DFT results

Calculations on Pb$_3$Se$_5$TeZn$_3$ (space group P3m1) with HLE16 yield a CBM effective mass of 1.21 mₑ.